Simulation summary

* TiN(111), with a full layer of O in the places of the next N, and H on one O in three, carrying the product of O-H* + MoOF4 → O-MoOF3* + HF, H2 adsorbed, 0.93 nm² cell: transition-state theory on optB88-vdW//r2SCAN+rVV10 (remark: not checked against measurements) Arrhenius E_des for intact molecular desorption at 250 °C 0.04 eV, log10 of the rate constant for non-dissociative desorption in s⁻¹ at 150 °C 11.6, log10 of the rate constant for non-dissociative desorption in s⁻¹ at 250 °C 11.7, log10 of the rate constant for non-dissociative desorption in s⁻¹ at 350 °C 11.7, log10 of the rate constant for non-dissociative desorption in s⁻¹ at 450 °C 11.8
* ruthenium (0001) surface with an ordered (2×2) oxygen adlayer in hcp hollows at 1/4 monolayer coverage, bis(ethylcyclopentadienyl)ruthenium adsorbed on a full inhibitor layer of (dimethylamino)trimethylsilane (bound by SiMe3(NMe2) → SiC3H9* + C2H6N*; 1.1 per nm²), 1.76 nm² supercell: transition-state theory on r2SCAN+rVV10 (remark: not checked against measurements; with estimated vibrations) Arrhenius E_des for intact molecular desorption at 250 °C 0.89 eV, lg(A/s⁻¹) for desorption of the undissociated molecule, T = 250 °C 18.2, log10 of the rate constant for non-dissociative desorption in s⁻¹ at 150 °C 7.7, log10 of the rate constant for non-dissociative desorption in s⁻¹ at 250 °C 9.7, log10 of the rate constant for non-dissociative desorption in s⁻¹ at 350 °C 11.1